DFT results

monoclinic ZrO2 in P21/c, N on O's site next to Nb on Zr's site, in its lowest form at each charge by DD-r2SCAN (remark: the pair may not be bound; the supercell may bias an open shell's anisotropy; not checked against measurements) → ∂E^f/∂ε_biax, (001) plane, tensile ε > 0, q = -2, EF = VBM -119 meV/%, formation energy strain slope, uniaxial tension ∥ [100], q = -2, EF − E_VBM = 0 -121 meV/%
alpha-Al2O3 in R-3c, N on O's site next to Zn on Al's site, in its lowest form at each charge by DD-r2SCAN (remark: the supercell may bias an open shell's anisotropy; not checked against measurements) → ∂E^f/∂ε_biax, (001) plane, tensile ε > 0, q = -1, EF = VBM -318 meV/%, minimum ∂E_form/∂ε over orientations, uniaxial tension along [100] with lateral relaxation, charge state -1, Fermi level at Ev -117 meV/%, max. dE_f/dε over orientations (uniaxial stress ∥ [100], tensile ε > 0, q = -1, EF = E_VBM) -109 meV/%
beta-Ga2O3 in C2/m, Ca replacing Ga next to a vacant Ga site (Ca_Ga–Va_Ga), in its lowest form at each charge by DD-r2SCAN (remark: the supercell may bias an open shell's anisotropy; not checked against measurements) → ∂E^f/∂ε_biax, (001) plane, tensile ε > 0, q = -1, EF = VBM -319 meV/%, formation energy strain slope, uniaxial tension ∥ [100], q = -1, EF − E_VBM = 0 -100 meV/%
B1 MgO, Sc replacing Mg next to a vacant O site (Sc_Mg–Va_O), in its lowest form at each charge by DD-r2SCAN (remark: the pair may not be bound; the supercell may bias an open shell's anisotropy; not checked against measurements) → min. slope of formation energy vs. (001) biaxial tensile strain across orientational variants of the defect, q = +2, EF = VBM -141 meV/%, (dE_f/dε_∥)_max over orientations, (001) biaxial strain, tension positive, q = +2, EF = E_VBM -128 meV/%, minimum ∂E_form/∂ε over orientations, uniaxial tension along [110] with lateral relaxation, charge state +2, Fermi level at Ev -66 meV/%, max. dE_f/dε over orientations (uniaxial stress ∥ [110], tensile ε > 0, q = +2, EF = E_VBM) -60 meV/%
bixbyite Y2O3, Ge replacing Y next to Zr replacing Y (Ge_Y–Zr_Y), in its lowest form at each charge by r²SCAN (remark: the supercell may bias an open shell's anisotropy; not checked against measurements) → min. slope of formation energy vs. (001) biaxial tensile strain across orientational variants of the defect, q = -1, EF = VBM -71 meV/%, (dE_f/dε_∥)_max over orientations, (001) biaxial strain, tension positive, q = -1, EF = E_VBM 47 meV/%, minimum ∂E_form/∂ε over orientations, uniaxial tension along [110] with lateral relaxation, charge state -1, Fermi level at Ev -54 meV/%, max. dE_f/dε over orientations (uniaxial stress ∥ [110], tensile ε > 0, q = -1, EF = E_VBM) 63 meV/%
alpha-quartz SiO2, Ga replacing Si next to Sn replacing Si (Ga_Si–Sn_Si), in its lowest form at each charge by r²SCAN (remark: the supercell may bias an open shell's anisotropy; not checked against measurements) → dE_f/dε for biaxial strain in the (001) plane, tension positive, q = 0 -91 meV/%, minimum ∂E_form/∂ε over orientations, uniaxial tension along [100] with lateral relaxation, charge state 0 -63 meV/%, strain sensitivity of the defect formation energy under [100] uniaxial tensile stress, signed maximum over orientations (q = 0) -15 meV/%
bixbyite In2O3, Al replacing In next to Mo replacing In (Al_In–Mo_In), in its lowest form at each charge by r²SCAN (remark: the supercell may bias an open shell's anisotropy; not checked against measurements) → min. slope of formation energy vs. (001) biaxial tensile strain across orientational variants of the defect, q = +1, EF = VBM 155 meV/%, (dE_f/dε_∥)_max over orientations, (001) biaxial strain, tension positive, q = +1, EF = E_VBM 175 meV/%, minimum ∂E_form/∂ε over orientations, uniaxial tension along [110] with lateral relaxation, charge state +1, Fermi level at Ev 41 meV/%, max. dE_f/dε over orientations (uniaxial stress ∥ [110], tensile ε > 0, q = +1, EF = E_VBM) 77 meV/%
monoclinic HfO2 in P21/c, Lu on Hf's site next to Ti on Hf's site, in its lowest form at each charge by HSE06 (remark: the supercell may bias an open shell's anisotropy; not checked against measurements) → dE_f/dε for biaxial strain in the (001) plane, tension positive, q = 0 -20 meV/%, dE_f/dε (uniaxial stress ∥ [100], tensile ε > 0, q = 0) -21 meV/%
CaF2 in Fm-3m, La replacing Ca next to La replacing Ca (La_Ca–La_Ca), in its lowest form at each charge by r²SCAN (remark: the supercell may bias an open shell's anisotropy; not checked against measurements) → min. slope of formation energy vs. (001) biaxial tensile strain across orientational variants of the defect, q = +1, EF = VBM -193 meV/%, (dE_f/dε_∥)_max over orientations, (001) biaxial strain, tension positive, q = +1, EF = E_VBM -148 meV/%, minimum ∂E_form/∂ε over orientations, uniaxial tension along [110] with lateral relaxation, charge state +1, Fermi level at Ev -53 meV/%, max. dE_f/dε over orientations (uniaxial stress ∥ [110], tensile ε > 0, q = +1, EF = E_VBM) -25 meV/%
sinoite (Si2N2O), C replacing N next to C replacing N (C_N–C_N), in its lowest form at each charge by r²SCAN (remark: the supercell may bias an open shell's anisotropy; not checked against measurements) → dE_f/dε for biaxial strain in the (001) plane, tension positive, q = 0 -85 meV/%, dE_f/dε (uniaxial stress ∥ [100], tensile ε > 0, q = 0) -13 meV/%
hafnon (HfSiO4), La replacing Hf next to Ti replacing Hf (La_Hf–Ti_Hf), in its lowest form at each charge by DD-r2SCAN (remark: the supercell may bias an open shell's anisotropy; not checked against measurements) → ∂E^f/∂ε_biax, (001) plane, tensile ε > 0, q = +1, EF = VBM -162 meV/%, minimum ∂E_form/∂ε over orientations, uniaxial tension along [100] with lateral relaxation, charge state +1, Fermi level at Ev -82 meV/%, max. dE_f/dε over orientations (uniaxial stress ∥ [100], tensile ε > 0, q = +1, EF = E_VBM) -71 meV/%
β-Si3N4, Al replacing Si next to Mg replacing Si (Al_Si–Mg_Si), in its lowest form at each charge by HSE06 (remark: the supercell may bias an open shell's anisotropy; not checked against measurements) → dE_f/dε for biaxial strain in the (001) plane, tension positive, q = 0 -369 meV/%, minimum ∂E_form/∂ε over orientations, uniaxial tension along [100] with lateral relaxation, charge state 0 -206 meV/%, strain sensitivity of the defect formation energy under [100] uniaxial tensile stress, signed maximum over orientations (q = 0) -53 meV/%
zircon (ZrSiO4), La replacing Zr next to Y replacing Zr (La_Zr–Y_Zr), in its lowest form at each charge by HSE06 (remark: the supercell may bias an open shell's anisotropy; not checked against measurements) → ∂E^f/∂ε_biax, (001) plane, tensile ε > 0, q = +1, EF = VBM -424 meV/%, minimum ∂E_form/∂ε over orientations, uniaxial tension along [100] with lateral relaxation, charge state +1, Fermi level at Ev -223 meV/%, max. dE_f/dε over orientations (uniaxial stress ∥ [100], tensile ε > 0, q = +1, EF = E_VBM) -182 meV/%